Zr₂Zn₃In (Pmm2, No. 25) was studied in r²SCAN, where its density of states within about 0.2 eV of the Fermi level equals 0.475 states/eV per atom.
Within GGA-PBEsol, YCu₃P (I4mm, No. 107) (lattice fixed to that of YRh₃P) is found to have a density of states within about 0.2 eV of the Fermi level of 0.391 states/eV per atom, a Drude plasma energy (mean over directions) of 4.847 eV, a Drude plasma energy (in the basal plane) of 4.343 eV, a Drude plasma energy (along c) of 5.723 eV, a resistivity times mean free path, ρλ (mean over directions) of 13.31 10⁻¹⁶ Ω m² and a resistivity times mean free path, ρλ (in the basal plane) of 15.47 10⁻¹⁶ Ω m².
Within SCAN, C15 NbCo2 (Fd-3m) (+3% biaxial strain in the (001) plane) is found to have a density of states within about 0.2 eV of the Fermi level of 1.556 states/eV per atom.
rutile RuO₂ (+3% biaxial strain parallel to (110)) was studied in optB88-vdW, where its density of states within about 0.2 eV of the Fermi level equals 0.611 states/eV per atom.